First-principles data

1. Tl2NbSCl5 [I4mm]: r2SCAN+rVV10 VB1–VB2 splitting 0.02 eV
2. ordered Ta$_{0.75}$Nb$_{0.25}$Mn [Pmmm]: r2SCAN DOS at E$_{F}$ with SOC 0.23 per eV per atom, E$_{coh}$ with spin-orbit coupling 5.33 eV atom⁻¹